DFT results

At the PBEsol+DMFT level, palladium(IV) oxide [P6<sub>3</sub>mc, no. 186] shows a largest lasting moment of a d shell in the paramagnet of 0.012 μB and a largest instantaneous moment of a d shell of 1.116 μB. At the r²SCAN level, ordered HgTe<sub>0.75</sub>S<sub>0.25</sub> [P-43m, no. 215] shows a volume of 33.1 Å³/atom.